Computed values

According to DFT (PBE), TlGaSeTe (Fmmm) (-1% uniaxial strain along [100]) has an average volume per atom of 30.0 Å^3/atom.